Computed values

1. rhombohedral Mg$_2$TiGeSe$_6$ (#146): vdW-DF-cx density of states within about 0.2 eV of the Fermi level 0.169 states/eV per atom
2. tetragonal Y$_2$Ag$_3$ (#139): HISS density of states within about 0.2 eV of the Fermi level 0.488 states/eV per atom